Simulation summary

YNbO₄(010) (C2/c) covered by AlInN₂(010) (Pmc2₁) [wurtzite (10-10)] by r²SCAN+rVV10 with HSE06 band edges → hole barrier from AlInN₂ into YNbO₄ 2.40 eV, electron barrier from YNbO₄ into AlInN₂ -0.27 eV
GaP(110) (F4̄3m) covered by Si₃Ge(112) (P4̄m2) [diamond structure (110)] by r²SCAN+rVV10 with HSE06 band edges (remark: not checked against measurements) → hole barrier from Si₃Ge into GaP 0.67 eV, electron barrier from GaP into Si₃Ge -0.72 eV
InAs(100) (F4̄3m) covered by AlSb(100) (F4̄3m), fit 3 by r²SCAN+rVV10 with dielectric-dependent hybrid r²SCAN band edges → hole barrier from AlSb into InAs 0.15 eV; vs observed: the interface of AlSb with InAs: valence band offset 0.13 eV (AlSb's edge is the higher, (001) face)
R-3m RbNdO2(10-14) on F-43m CdTe(110) by r²SCAN+rVV10 with HSE06 band edges (remark: 4f levels left out) → hole barrier from RbNdO₂ into CdTe -1.14 eV, electron barrier from CdTe into RbNdO₂ 2.36 eV
Fm-3m PbSe(110) on R-3c LaAlO3(11-20) by r²SCAN+rVV10 with HSE06 band edges → hole barrier from PbSe into LaAlO₃ 2.67 eV
P63mc GaN(11-20) on Cmce P(010) by r²SCAN+rVV10 with HSE06 band edges → hole barrier from GaN into P -1.64 eV, electron barrier from P into GaN 1.17 eV
ZnSnP₂(110) (I4̄2d) covered by AgInS₂(110) (I4̄2d) by r²SCAN+rVV10 (remark: not checked against measurements) → hole barrier from AgInS₂ into ZnSnP₂ -0.36 eV, electron barrier from ZnSnP₂ into AgInS₂ -0.86 eV
Fm-3m CaSe(100) on Cmc21 Sr2Nb2O7(010) by r²SCAN+rVV10 with HSE06 band edges → hole barrier from CaSe into Sr₂Nb₂O₇ 2.96 eV, electron barrier from Sr₂Nb₂O₇ into CaSe 1.75 eV
Fm-3m SrSe(100) on P42/m PdS(001) by r²SCAN+rVV10 with HSE06 band edges → hole barrier from SrSe into PdS -0.07 eV, electron barrier from PdS into SrSe 1.99 eV
I-42d AgAlTe2(110) on I-42d ZnSnSb2(110) by r²SCAN+rVV10 with dielectric-dependent hybrid r²SCAN band edges (remark: not checked against measurements) → hole barrier from AgAlTe₂ into ZnSnSb₂ -1.01 eV, electron barrier from ZnSnSb₂ into AgAlTe₂ 0.96 eV
Ba₄As₂O(001) (I4/mmm) covered by SiO₂(100) (I4̄2d) by r²SCAN+rVV10 with HSE06 band edges → hole barrier from SiO₂ into Ba₄As₂O -4.80 eV, electron barrier from Ba₄As₂O into SiO₂ 1.89 eV
Fd-3m Ge(110) on I-42d CuInS2(110) by r²SCAN+rVV10 (remark: not checked against measurements) → hole barrier from Ge into CuInS₂ 0.63 eV, electron barrier from CuInS₂ into Ge 0.65 eV